Simulation summary

Calculations on rhombohedral Cd₃Zn₄Se₇ (#160) with SevenNet-l3i5 (machine-learned potential) yield a bulk modulus B0 of 50 GPa. Calculations on hexagonal AlCu (#191) (uniaxially strained by +2.4% along [1-100]) with SevenNet-0 (machine-learned potential) (remark: without LO-TO splitting) yield a highest phonon wavenumber at q = 0 (without LO–TO splitting) of 354 cm-1. Calculations on rhombohedral In₅NAs₃Sb (#160) with DFT-r2SCAN yield an a-axis lattice constant of 4.222 Å, a lattice constant c of 52.42 Å, a density ρ of 5.754 g/cm³, an avg. NN distance rNN of 2.520 Å, a shortest As–neighbor distance in the first coordination shell of 2.604 Å and a first-shell As bond distance (max.) of 2.670 Å. Calculations on trigonal ordered PtS₀.₆SeTe₀.₄ (#156) (at p = 6 GPa) with r2SCAN+D3(BJ) yield a lowest Γ-point phonon frequency excluding acoustic modes (imaginary reported as negative) of 32.26 cm-1. Calculations on tetragonal ordered Ba₀.₈Sr₀.₂O (#87) ([110]–[001] shear strain: +3.38%) with r2SCAN+D4 yield an energy difference ΔE with respect to the unstrained lattice of 2.669 meV atom⁻¹ and a tangential stress of 1.246 GPa. With HISS, we obtain for tetragonal HfAlSe (#129) a bulk modulus B0 of 117 GPa. Calculations on Ta2Zr2GeSi (P4mm) with PET-OMat-S (machine-learned potential) yield a volume per atom of 18.1 Å³/atom. With LC-ωPBE, we obtain for cubic ordered In₀.₇₅Ga₀.₂₅Sb (#215) a calculated lowest direct bandgap of 4.321 eV. With DFT-PBEsol, we obtain for orthorhombic HfTaNbC₃ (#44) (uniaxial strain ∥ [100]: -1.5%, transverse dimensions constant) a lowest Γ-point phonon frequency excluding acoustic modes (imaginary reported as negative) of 146.5 cm-1. Calculations on rhombohedral BaSnF₆ (#166) (uniaxially strained by +2% along [11-20]) with DFT-r2SCAN yield a mean transverse normal strain of -0.506 %. Calculations on orthorhombic MoRu₇ (#42) with DFT-HSE06 (remark: doubtful: it includes the strain energy of another functional's geometry) yield an E_f of -0.04 eV/atom. Calculations on LaLuO3 (Pnma) (+1% uniaxial strain along [100]) with PET-OMat-S (machine-learned potential) yield a volume per atom of 14.7 Å³/atom. With MACE-MPA-0 (machine-learned potential), we obtain for tetragonal NbHfCN (#119) a bulk modulus B0 of 294 GPa. Calculations on orthorhombic TiSO (#18) with rVV10 yield a lowest Γ-point phonon frequency excluding acoustic modes (imaginary reported as negative) of 63.69 cm-1. Calculations on tetragonal Ti₂Ni (#139) with DFT-PBEsol yield a resistivity ρ at 300 K of 18.6 uOhm cm. Calculations on orthorhombic NiFe (#65) with DFT-r2SCAN yield a calculated band gap of 0.00 eV. Calculations on tetragonal MnIr₃ (#123) with DFT-r2SCAN (remark: not the ground state) yield a density of electronic states g(E) within roughly 0.4 eV on either side of the Fermi level of 0.932 states/eV per atom and a largest on-site spin moment of 3.465 μB. With HSE06+D3(BJ), we obtain for MgTl2Te4 (R-3m) an E_f of -0.33 eV/atom. Calculations on TiRuRh2 (P4/mmm) (on the lattice of TiRuNi2) with DFT-r2SCAN yield a density of electronic states g(E) within roughly 0.2 eV on either side of the Fermi level of 0.938 states/eV per atom, a Fermi velocity averaged over the Fermi surface of 4.401 10⁵ m/s, a polarization-averaged intraband plasma energy of 7.272 eV, a free-carrier plasma energy in the ab plane of 7.079 eV, a c-axis unscreened plasma energy of 7.644 eV and a (ρλ)_avg over directions of 5.285 10⁻¹⁶ Ω m². Calculations on monoclinic ordered Mg₀.₂₅Zn₀.₇₅S₀.₅Se₀.₅ (#6) with DFT-HSE06 yield a lowest Γ-point phonon frequency excluding acoustic modes (imaginary reported as negative) of 58.91 cm-1. Calculations on tetragonal BaIn₂Te₄ (#125) with DFT-HSE06 yield a calculated band gap of 1.57 eV. With DFT (LDA), we obtain for tetragonal Y₂ScMg (#99) a calculated band gap of 0.00 eV. With DFT-r2SCAN, we obtain for tetragonal Sc₂MnAgC (#123) (uniaxially strained by +1% along [001]) an a-axis lattice constant of 4.562 Å, a lattice constant c of 3.935 Å, a density ρ of 5.368 g/cm³, an avg. NN distance rNN of 2.302 Å, a shortest Mn–neighbor distance in the first coordination shell of 1.967 Å and a first-shell Mn bond distance (max.) of 1.967 Å. With DFT-r2SCAN, we obtain for trigonal ordered Mg₀.₁₂₅Cd₀.₅Hg₀.₃₇₅Se (#156) a calculated band gap of 0.32 eV.